Zr$_{5}$Ta$_{3}$Co$_{2}$Ni$_{2}$ (space group Cm) was studied in SOGGA11 (remark: doubtful: it includes the strain energy of another functional's geometry), where its energy of mixing from Ta4CoNi and Zr4CoNi in the Cmme structure equals 29.96 meV/atom.